Calculated properties

The band of the antisymmetric Hf-O stretch of OH bonded to two Hf (mixed with the antisymmetric Hf-N stretch of NH bonded to three Hf; one mode per cell) at the reacting site after the step N-H* + HfCl4 → N-HfCl3* + HCl on aminated monoclinic HfO2(001), with 3.8 bridging NH2 and 3.8 bridging OH per nm² (1.1 nm² cell) was studied in rev-vdW-DF2 (remark: such values missed their lab check in r2SCAN+rVV10; the product may have lower forms; less sure, as it couples to atoms that were held), where its harmonic frequency equals 593 cm⁻¹.
Within r2SCAN, the C–C complex (C_Si–C_Si) in beta-SiC (3C polytype, charge +2, Cs symmetry, local vibrational mode: the 4th highest of 6, mostly of atoms other than the defect's C and C, in a phonon gap) (remark: its lab check passed, but had no case like this; the structure may be metastable in r2SCAN) is found to have a harmonic vibrational frequency of 717 cm⁻¹.